First-principles data

Calculations on Mo(CO)6 adsorbed on a full inhibitor layer of aniline (bound by aniline → C6H6N* + ½ H2; 4.5 per nm²), less one molecule per cell, on bare TiN(100) (1.78 nm² cell, gas at 10 Pa) with transition-state theory on rev-vdW-DF2//r2SCAN+rVV10 (remark: not checked against measurements; its electronic state is in doubt; with estimated vibrations) yield a log₁₀ of the equilibrium fractional surface coverage of the undissociated molecule at 250 °C, reactions excluded of -8.8. With transition-state theory on optB88-vdW//r2SCAN+rVV10, we obtain for MoCl5 adsorbed on a full inhibitor layer of pinacolborane (bound by HBpin → BC6H12O2* + ½ H2; 2.7 per nm²), less one molecule per cell, on W (110), bare (cell footprint 1.48 nm², gas pressure set to 10 Pa) (remark: not checked against measurements; with estimated vibrations) a log₁₀ of the equilibrium fractional surface coverage of the undissociated molecule at 400 °C, reactions excluded of 0.0. Calculations on (cyclopentadienyl)tris(dimethylamido)hafnium adsorbed on a full inhibitor layer of butyl(dimethylamino)dimethylsilane (bound by SiMe2(nBu)(NMe2) → SiC8H20N* + ½ H2; 1.9 per nm²), less one molecule per cell, on Ru (0001), bare (cell footprint 1.57 nm², gas pressure set to 10 Pa) with transition-state theory on rev-vdW-DF2//r2SCAN+rVV10 (remark: not checked against measurements; with estimated vibrations) yield a log₁₀ of the equilibrium fractional surface coverage of the undissociated molecule at 250 °C, reactions excluded of -3.2. Calculations on bis(ethylcyclopentadienyl)ruthenium adsorbed on a full inhibitor layer of p-toluidine (bound by toluidine → C7H8N* + ½ H2; 4.0 per nm²), less one molecule per cell, on Cu (111), bare (cell footprint 1.48 nm², gas pressure set to 10 Pa) with transition-state theory on rev-vdW-DF2//r2SCAN+rVV10 (remark: not checked against measurements; with estimated vibrations) yield a log₁₀ of the equilibrium fractional surface coverage of the undissociated molecule at 250 °C, reactions excluded of -8.3.